VHf4C2N3 in I4mm by PBEsol+DMFT → largest lasting moment of a d shell in the paramagnet 0.390 μB, largest instantaneous moment of a d shell 1.801 μB, mass enhancement of the quasiparticles 1.209
Lu2CCl2 in P-3m1, lattice fixed to that of Sc2CCl2 by PBEsol+U+SOC → electron effective mass 0.28 electron masses
AlFeCr7Ta3 in P3m1 by SevenNet-0 (machine-learned potential) → elastic constant C44 31.49 GPa, Poisson's ratio (Hill average) 0.436, longitudinal speed of sound in a polycrystal 5.150 km/s, transverse speed of sound in a polycrystal 1.739 km/s, elastic Debye temperature 247.3 K
Pb4CdSe5 in I4/mmm by HSE → calculated band gap 0.83 eV